hexagonal SmCuSi in P63/mmc, No. 194 by hybrid DFT (HSE06) → net magnetic moment μ 1.71 μB per atom
cubic Rb3OI in Pm-3m, No. 221, Cl dopant on an I site, site fraction 1/7 by DFT (r2SCAN) → substitution energy E_sub -0.39 eV
monoclinic Y5Ga4 in C2/m, No. 12 by r2SCAN+D3(BJ)-ATM → mean density of states in a window of roughly ±0.4 eV centred on EF 0.692 states/eV per atom
tetragonal LaIrRhSb2 in P4/nmm, No. 129, (100) face, d_slab = 9.1 Å by DFT-PBEsol → calculated E_gap 0.00 eV
tetragonal PbTe3 in P4/nmm, No. 129, (100) face, d_slab = 6.7 Å by hybrid DFT (HSE06) (remark: doubtful: it includes the strain energy of another functional's geometry) → surface energy σ 0.23 J m⁻²
monoclinic HgZn4S2Te3 in Cm, No. 8 by DFT (r2SCAN) → calculated width of the largest electronic gap close to EF 0.844 eV, calculated gap between the highest occupied and lowest unoccupied levels 0.844 eV
orthorhombic FeCoPt2 in Cmmm, No. 65, Ni dopant on a Fe site, site fraction 1/8 by DFT (r2SCAN) → a-axis length 5.421 angstrom, lattice constant b 7.424 angstrom, length of lattice vector c 2.707 angstrom, average nearest-neighbor distance at the 12-coordinate dopant site 2.671 angstrom, relative change in volume per atom -0.313 %
trigonal Co7Pd4Ni3 in P3m1, No. 156, Zn dopant on a Co site (site 1 of 7), dopant: Zn, 3.57% by DFT (r2SCAN) → mean density of states in a window of roughly ±0.4 eV centred on EF 0.908 states/eV per atom, spin polarization near the Fermi level -61.38 %, total magnetization of the cell 63.44 μB, largest local magnetic moment (spin contribution) 2.070 μB